Computed values

At the PBEsol level, rhombohedral BaLa₂Fe (R3m) shows a mean atomic volume of 33.5 Å3/atom.